Ti$_3$WSi$_8$ (C222), neutral Si-site vacancy (next to 5 Si, 4 Ti and 1 W), 24-atom cell, from the pure elements by optB86b-vdW (remark: doubtful: it includes the strain energy of another functional's geometry) -> formation enthalpy 1.99 eV
Na$_3$BrI$_2$(010) slab (Immm), 9.4 Å film by HSEsol -> ionization energy 6.46 eV
MnRuCoGa (F-43m) by r²SCAN -> V/N 12.5 Å^3/atom
MnIr$_5$(010) slab (Cmmm), 22.7 Å film by rMS-RPBEl -> near-Fermi-level density of states (DOS, window half-width ≈ 0.2 eV) 0.939 states/eV per atom, near-E$_F$ spin polarization 24.20 %, largest local magnetic moment (spin contribution) 2.793 μB